DFT results

Task: estimate the RPBE + harmonic transition-state theory on rescaled r2SCAN geometries and vibrations result for migration of the He interstitial in TiSi2 in Cmcm, orthorhombic (at 1 bar He, parallel to [001] (fastest direction), dilute-solution model ignoring compound formation) (remark: not checked against measurements; the barrier within one plane is at rougher settings; reaching this path from the most stable site may cost more).
Answer: log10 of the permeability in atoms/(m s) (100 °C) -50.3, log10 of the permeability in atoms/(m s) (400 °C) -20.9 and log10 of the permeability in atoms/(m s) (800 °C) -7.3

Task: estimate the RPBE + harmonic transition-state theory on rescaled r2SCAN geometries and vibrations result for migration of the I interstitial in AlRh in Pm-3m, cubic (I2 pressure of 1 bar, dilute limit assumed, compound phases excluded) (remark: not checked against measurements; the small cell strains the interstitial, raising its energy; the small cell strains the saddle, raising its energy).
Answer: log10 of the permeability in atoms/(m s) (100 °C) -146.6, log10 of the permeability in atoms/(m s) (400 °C) -73.6 and log10 of the permeability in atoms/(m s) (800 °C) -39.7

Task: estimate the r2SCAN + harmonic transition-state theory on rescaled RPBE geometries and vibrations result for migration of the S interstitial in Co in Fm-3m, cubic (ferromagnetic, H2S and H2 partial pressures of 1 bar each, assuming a dilute solution and no compound formation) (remark: not checked against measurements; this functional tends to overestimate metals' moments).
Answer: log10 of the permeability in atoms/(m s) (100 °C) -36.7, log10 of the permeability in atoms/(m s) (400 °C) -11.3 and log10 of the permeability in atoms/(m s) (800 °C) 0.7

Task: estimate the r2SCAN+rVV10 + harmonic transition-state theory on rescaled r2SCAN geometries and vibrations result for Cl migration by the interstitial mechanism in NbAl3 in I4/mmm (in the fastest direction, within the (001) plane, under 1 bar of Cl2, as if the solution stayed dilute and no compound formed) (remark: not checked against measurements).
Answer: log10 of the permeability in atoms/(m s) (100 °C) -60.0, log10 of the permeability in atoms/(m s) (400 °C) -25.3 and log10 of the permeability in atoms/(m s) (800 °C) -9.2

Task: estimate the r2SCAN+rVV10 + harmonic transition-state theory on rescaled r2SCAN geometries and vibrations result for migration of the Cl interstitial in Ag in Fm-3m, cubic (p(HCl) = p(H2) = 1 bar, assuming a dilute solution and no compound formation) (remark: not checked against measurements).
Answer: log10 of the permeability in atoms/(m s) (100 °C) -27.3, log10 of the permeability in atoms/(m s) (400 °C) -7.3 and log10 of the permeability in atoms/(m s) (800 °C) 2.0

Q: What does r2SCAN + harmonic transition-state theory give for migration of the Cl interstitial in WSi2 in I4/mmm, tetragonal (along the fastest axis, which lies in the (001) plane, Cl2 pressure of 1 bar, dilute-solution approximation, ignoring compound phases) (remark: not checked against measurements)?
A: The log10 of the permeability in atoms/(m s) (100 °C) is -123.8, the log10 of the permeability in atoms/(m s) (400 °C) is -60.8 and the log10 of the permeability in atoms/(m s) (800 °C) is -31.5.

Q: What does RPBE + harmonic transition-state theory on rescaled r2SCAN geometries and vibrations give for migration of the I interstitial in HfN in Fm-3m, cubic (lowest-energy state has I occupying a N site with that N displaced, partial pressures of HI and H2 both 1 bar, assuming dilute solution and no compound) (remark: not checked against measurements; the lowest interstitial has a host atom off its site, which may take a high barrier to reach; the small cell strains the interstitial, raising its energy; the small cell strains the saddle, raising its energy; a lower path may have been missed; reaching this path from the most stable site may cost more)?
A: The log10 of the permeability in atoms/(m s) (100 °C) is -211.8, the log10 of the permeability in atoms/(m s) (400 °C) is -109.7 and the log10 of the permeability in atoms/(m s) (800 °C) is -62.3.

Q: What does r2SCAN+rVV10 + harmonic transition-state theory on rescaled r2SCAN geometries and vibrations give for migration of the O interstitial in HfB2 in P6/mmm, hexagonal (∥ [001] (fastest axis), P_O2 = 1 bar, hypothetical dilute solid solution with no compound formed) (remark: not checked against measurements)?
A: The log10 of the permeability in atoms/(m s) (100 °C) is -20.5, the log10 of the permeability in atoms/(m s) (400 °C) is -3.3 and the log10 of the permeability in atoms/(m s) (800 °C) is 4.8.